formula, space group, method, formation energy [eV per atom]
monoclinic La2 Mn1 O6 V1, C2/m, r2SCAN+rVV10, -3.2
wurtzite-stannite Cu2HgGeS4, Pmn21, r2SCAN meta-GGA, -0.4